| crystal | space group | case | functional | remark | substitutional energy [eV] |
|---|---|---|---|---|---|
| stannite-type copper cadmium tin sulfide | - | Bi_Cd, 1 in 4 | LDA | doubtful: it includes the strain energy of another functional's geometry | 2.0 |
| tetragonal germanium disulfide (GeS₂) | I-42d | Be_Ge, 1 in 10 | GGA-PBEsol | - | 1.3 |
| monoclinic silicon diselenide (SiSe₂) | P2₁/c | Cl_Se (site 3 of 4), 1 in 32 | LDA | doubtful: it includes the strain energy of another functional's geometry | 0.5 |
| rhombohedral Rb₄PtAs₂ (rubidium platinum arsenide) | R-3m | Te_As, 1 in 8 | PET-OMat-S (machine-learned potential) | - | -1.3 |
| inverse perovskite Ti₃InN | - | Ca_In, 1 in 8 | r²SCAN | - | 2.9 |
| KYRuH6 | F-43m | Rb substituting for K, 1 in 8 | GGA-PBEsol | - | 0.9 |
| monoclinic In₃Ga₂AsSb₄ | C2 | Si_Ga (site 2 of 2), 1 in 6 | r²SCAN | doubtful | 1.4 |
| triclinic Sc₃Pt₇Si₄ (scandium platinum silicide) | P-1 | Nb_Sc (16-fold site), 1 in 6 | HSE | - | 2.1 |